Calculated properties

Q: What does LAK on r2SCAN geometries give for an O atom (bonded to 3 Ga; 2.58 Å from the defect) at an O vacancy (charge +2; the missing O was bonded to 1 Ga and 3 Zn; nearest metals Ga at 2.3 Å, Zn at 2.6 Å, Zn at 3.1 Å, Zn at 3.5 Å and Ga at 3.6 Å) in amorphous InGaZnO4 of low density (5.53 g/cm³) (remark: such values missed their lab check; a learned potential made the glass)?
A: The ¹⁷O quadrupolar coupling constant C_Q is 4.98 MHz.